r²SCAN gives ScRe3Fe8Be4 (Pm-3m) a rigidity modulus of 78 GPa and a modulus of elasticity in tension of 200 GPa. r²SCAN predicts that Mg5(BO3)3F (Pnma) has a rigidity modulus of 84 GPa and a modulus of elasticity in tension of 209 GPa. r²SCAN gives Be2SiON2 (Cmc21) a rigidity modulus of 177 GPa and a modulus of elasticity in tension of 423 GPa. r²SCAN predicts that Ca2Hf5O12 (P-1) has a rigidity modulus of 70 GPa and a modulus of elasticity in tension of 183 GPa. r2SCAN+U gives alpha-Fe2O3 (R-3c) a rigidity modulus of 93 GPa and a modulus of elasticity in tension of 243 GPa. As measured, it has a shear modulus of 88.2 GPa (α-alumina structure, single crystal, 300 K, dislocation shear modulus from single-crystal stiffnesses, not isotropic average) and a Young's modulus of 200 GPa (hematite, approximate). r²SCAN predicts that SnPO3Cl3 (P-1) has a rigidity modulus of 6 GPa and a modulus of elasticity in tension of 13 GPa. r²SCAN predicts that NiBe2 (P-3m1) has a rigidity modulus of 122 GPa and a modulus of elasticity in tension of 297 GPa. r²SCAN gives Y3Fe2Si3 (Cmcm) a rigidity modulus of 68.4 GPa and a modulus of elasticity in tension of 165 GPa. r2SCAN+rVV10 predicts that K2BaTe2 (P-3m1) has a rigidity modulus of 9 GPa and a modulus of elasticity in tension of 24 GPa. r²SCAN predicts that Ca8La12Fe8AgC12Sb7 (Fm-3m) has a rigidity modulus of 41 GPa and a modulus of elasticity in tension of 101 GPa. r²SCAN gives Hf2Mn4Ga3C3 (Cmcm) a rigidity modulus of 103 GPa and a modulus of elasticity in tension of 240 GPa. r2SCAN+U gives Mg6Ti2O9 (C2/m) a rigidity modulus of 117 GPa and a modulus of elasticity in tension of 284 GPa. r²SCAN predicts that Ba2Ru3O8 (C2/m) has a rigidity modulus of 31 GPa and a modulus of elasticity in tension of 86 GPa. r2SCAN+rVV10 gives SmTaON2 (Pnma) a rigidity modulus of 130 GPa and a modulus of elasticity in tension of 332 GPa. r²SCAN predicts that Ti7B10C2 (Immm) has a rigidity modulus of 245.4 GPa and a modulus of elasticity in tension of 562 GPa. r²SCAN predicts that MnCoRhSi (F-43m) has a rigidity modulus of 96 GPa and a modulus of elasticity in tension of 252 GPa. r²SCAN predicts that FeCoIr2 (I-4m2) has a rigidity modulus of 123 GPa and a modulus of elasticity in tension of 318 GPa. r²SCAN gives Sr2Ta4H13 (F-43m) a rigidity modulus of 66 GPa and a modulus of elasticity in tension of 165 GPa. r²SCAN gives CuAl2PN4 (I-42m) a rigidity modulus of 119 GPa and a modulus of elasticity in tension of 303 GPa. r²SCAN gives V6Fe12Ga5Ge (Cmmm) a rigidity modulus of 96 GPa and a modulus of elasticity in tension of 240 GPa. r²SCAN gives ZrNb2Fe5 (R3m) a rigidity modulus of 80 GPa and a modulus of elasticity in tension of 204 GPa. r²SCAN gives Cs3Mn3InAsF9 (P-42_1m) a rigidity modulus of 31 GPa and a modulus of elasticity in tension of 79 GPa. r2SCAN+U gives La2W2O7 (I4_1/a) a rigidity modulus of 78 GPa and a modulus of elasticity in tension of 206 GPa. r²SCAN gives Pd3Pb2As (Cmc2_1) a rigidity modulus of 31 GPa and a modulus of elasticity in tension of 85 GPa.